formula; symmetry; case; functional; remark; highest optical phonon frequency at Γ [cm⁻¹]
CuInSSe; I212121; -2.25% uniaxial strain along [001]; LDA; without LO-TO splitting; 311
Ti2ZnGa5; Cmmm; -; PET-MAD-S 1.6 (machine-learned potential); without LO-TO splitting; 266
Mg2Zn3S4Se; R3m; -; PET-OMAD-S (machine-learned potential); without LO-TO splitting; 385
Pt7Cu; Fm-3m; -; HSE06; without LO-TO splitting; 208
Zr4N; Cmmm; -; PBEsol; without LO-TO splitting; 526
ordered Mg0.5Zn1.5Pd; P6/mmm; -; HSEsol; without LO-TO splitting; 288
ordered Sc0.5Al0.5N; C2/m; -; r2SCAN; without LO-TO splitting; 723
ordered Al0.6In0.4As; Imm2; -; HSE06; without LO-TO splitting; 358
Sc3Si5; P-62m; -; HSE06; without LO-TO splitting; 434
Sr2SeI2; P-3m1; fixed Sr2TeI2 cell; LDA; without LO-TO splitting; 155
RuPSe; P21/c; -; r2SCAN; without LO-TO splitting; 382
Ca4BiTe2Cl; I4/mmm; -; PET-OMAD-S (machine-learned potential); without LO-TO splitting; 187
Be5Ti; P6/mmm; -; LDA; without LO-TO splitting; 792
Mg2Hg2SSe3; P3m1; biaxial ε∥ = -1%, (10-10) plane; PBEsol; without LO-TO splitting; 343
InSn; P4/mmm; under 4 GPa; MACE-MPA-0 (machine-learned potential); "doubtful: it relaxed to a cell whose proportions differ from the given one's by over 8%; without LO-TO splitting"; 124
Ta3ZrW2; P4/mmm; uniaxial strain ε = +2% along [001]; PBEsol; without LO-TO splitting; 183
AlB2-type BaGa2; P6/mmm; -; r2SCAN; without LO-TO splitting; 192
RbAg2RhF6; R-3; -; PBEsol; without LO-TO splitting; 501
In3Te4; R-3m; biaxial ε∥ = +1%, (0001) plane; rVV10; without LO-TO splitting; 135
CaGeSe2; Pm; -; PBEsol; without LO-TO splitting; 212
Y6N3S2O; C2/m; on the lattice of Sc6N3S2O; r2SCAN; without LO-TO splitting; 600
HfTeSe; C2/m; +0.75% biaxial strain in the (100) plane; rVV10; without LO-TO splitting; 190
ordered Cd0.5Hg0.5O; I-42d; -; r2SCAN; without LO-TO splitting; 457
La3RuZn2; P4/mmm; biaxial ε∥ = -2.4%, (001) plane; MACE-MPA-0 (machine-learned potential); without LO-TO splitting; 113
Cu4Bi; I4/m; -; PBEsol; without LO-TO splitting; 187
Hf2InN; P63/mmc; -; PBEsol; without LO-TO splitting; 542
Mg2CdO3; P-3m1; at 6 GPa; PBEsol; without LO-TO splitting; 600
BaZnSn; C2/m; -; PET-OMat-S (machine-learned potential); without LO-TO splitting; 141
Cu3ZnGa2; P4/mmm; on the lattice of Ir3ZnGa2; PET-OMat-S (machine-learned potential); without LO-TO splitting; 160
CsKZn2P2; P-3m1; -; PBEsol; without LO-TO splitting; 321
MgPb5ZnTe7; R3m; -; r2SCAN; without LO-TO splitting; 271
Ge3Si2C; P3m1; -; HISS; without LO-TO splitting; 791